SiHCl3(ads) → SiHCl2(ads) + Cl(ads) on Si-terminated Mo3Si(110), N(CH3)2-precovered at 3.7 nm⁻², 1.35 nm² surface supercell by harmonic transition-state theory on rev-vdW-DF2 (remark: this method missed its lab check on clean surfaces' barriers; the layer rearranges into a higher form than its reference, and a lower one may exist; the barrier may be too high, as the path starts above the reactants' lowest state; the search may have missed a lower arrangement of the layer; a lower path may have been missed; DFT didn't follow the whole path) -> log10(k_rev/s⁻¹) at 300 °C, per site at unit coverages -5.7
HCOOH* dissociation to HCO* + OH* on Mo(110) with 2.3 acac/nm² preadsorbed, 1.75 nm² cell, acac: acetylacetonate by harmonic transition-state theory on rev-vdW-DF2 (remark: this method missed its lab check on clean surfaces' barriers; the layer rearranges into a higher form than its reference, and a lower one may exist; the layer rearranges into a lower form than its reference; the layer has a lower arrangement that the search missed) -> log10(k_rev/s⁻¹) at 300 °C, per site at unit coverages -5.5
the reaction Ir(C2H4)2(Cp)* → Ir(C2H4)2* + (Cp)* on Ir(100) by harmonic transition-state theory on RPBE//rev-vdW-DF2 (remark: a bond is so stretched that an adsorbate may be little more than its pieces; DFT didn't follow the whole path) -> log10(k_rev/s⁻¹) at 300 °C, per site at unit coverages -18.7
reaction SiH3CH3* → CH3* + SiH3* on Co/Si-terminated CoSi(100) precovered with 3.2 Me-amd per nm², 1.56 nm² cell, Me-amd: N,N'-dimethylacetamidinate by harmonic transition-state theory on r2SCAN+rVV10//rev-vdW-DF2 (remark: the same calculation in rev-vdW-DF2 missed its lab check on clean surfaces' barriers; the layer has a lower arrangement that the search missed; the slab's lower magnetic state isn't used) -> log10(k_rev/s⁻¹) at 300 °C, per site at unit coverages 0.3, common logarithm of the reaction probability per surface collision from the gas phase at 300 °C, layer blocking not included -9.6
Si2H6* dissociation to SiH3SiH2* + H* on the (111) face of Si-terminated CoSi2 carrying 0.7 diisopropyl-diazabutadiene per nm², 1.49 nm² cell, iPr-dad: 1,4-diisopropyl-1,4-diazabutadiene by harmonic transition-state theory on RPBE//rev-vdW-DF2 -> log10(k_rev/s⁻¹) at 300 °C, per site at unit coverages 0.5, common logarithm of the reaction probability per surface collision from the gas phase at 300 °C, layer blocking not included -10.1
the reaction AlH(CH3)2* → AlH(CH3)* + CH3* on Al-terminated γ-TiAl(110) precovered with 4.4 N(CH3)2 per nm², 1.37 nm² cell by harmonic transition-state theory on r2SCAN+rVV10//rev-vdW-DF2 (remark: the same calculation in rev-vdW-DF2 missed its lab check on clean surfaces' barriers; the layer rearranges into a higher form than its reference, and a lower one may exist; only an estimate, as no saddle converged; the slab's lower magnetic state isn't used; further bonds break past the saddle) -> log10(k_rev/s⁻¹) at 300 °C, per site at unit coverages -0.6, common logarithm of the reaction probability per surface collision from the gas phase at 300 °C, layer blocking not included -3.1
formation of Mo(NH2)I2* and HI* from Mo(NH2)(HI)I2* on the Mo/N-terminated (001) facet of β-phase Mo2N by harmonic transition-state theory on optB88-vdW//rev-vdW-DF2 (remark: the same calculation in rev-vdW-DF2 missed its lab check on barriers; the program warned about an electronic state) -> log10(k_rev/s⁻¹) at 300 °C, per site at unit coverages 7.8
reaction Al(N(CH3)2)2(Cp)* → Al(N(CH3)2)2* + (Cp)* on Al-terminated Ni2Al3(10-11) by harmonic transition-state theory on optB88-vdW//rev-vdW-DF2 (remark: the same calculation in rev-vdW-DF2 missed its lab check on barriers) -> log10(k_rev/s⁻¹) at 300 °C, per site at unit coverages 4.1, log10 of the reactive uptake coefficient per gas-surface collision at T = 300 °C 0.0